Calculated properties

Task: estimate the r2SCAN+SOC result for Al2AgCu5 (P4/mmm).
Answer: mean density of states in a window of roughly ±0.2 eV centred on E_F 0.288 states/eV per atom

Task: estimate the TPSS result for Mg6LaSc (P4/mmm, tetragonal).
Answer: mean density of states in a window of roughly ±0.2 eV centred on E_F 0.572 states/eV per atom